DFT results

1. TS1 for Ge–Si cleavage by HF in the SiGe cluster model Ge(SiH3)(OH)F-SiH3 in aqueous solution, 3 further explicit waters, etchant at 1 mol/L, associative path; at this point: Ge-F forms and H transfer: B3LYP-D4/C-PCM Ge–Si distance to the leaving group 2.393 Å, unsigned wavenumber of the imaginary mode 125 1/cm, Ge···F distance for the bond being formed 2.298 Å, angle between the incoming and leaving groups at the reaction center 79 degrees
2. TS2 structure for aqueous-phase Ge–Si scission of GeH2(SiH3)-SiH3 (a molecular model of SiGe) by the OH⁻ anion, 6 further explicit waters, etchant at 1 mol/L, direct path with no adduct; at this point: H transfer: B3LYP-D4/C-PCM Ge–Si distance to the leaving group 4.191 Å, unsigned wavenumber of the imaginary mode 1300 1/cm
3. second intermediate species formed when an aqueous HF2⁻ ion breaks the germanium–silicon bond of the SiGe model compound GeH2F-SiH3, 3 further explicit waters, etchant at 1 mol/L, associative path; at this point: with the bond broken and a new group on the center: B3LYP-D4/C-PCM Ge–Si distance to the leaving group 3.440 Å
4. transition state in the aqueous cleavage of the Ge-Si bond of Ge(SiH3)2(OH)-SiH3 (a cluster model of SiGe) by HF with H3O⁺, 3 further explicit waters, etchant at 1 mol/L, its parts already together, direct path with no adduct; at this point: Ge-F forms, Ge-Si breaks and 2 H transfers: B3LYP-D4/C-PCM Ge–Si distance to the leaving group 3.398 Å, unsigned wavenumber of the imaginary mode 883 1/cm, Ge···F distance for the bond being formed 1.843 Å, angle between the incoming and leaving groups at the reaction center 159 degrees